Calculated properties

[r2SCAN+D4] AlBP2 (space group Cm) (remark: doubtful: it includes the strain energy of another functional's geometry): energy of mixing from BP and AlP in the P63mc structure = 181.8 meV/atom